Calculated properties

Al10As8BiP (P-4) by LDA (remark: doubtful: it includes the strain energy of another functional's geometry) → enthalpy of mixing ΔH_mix from the I-4 end members Al5As4Bi and Al5As4P 8.170 meV per atom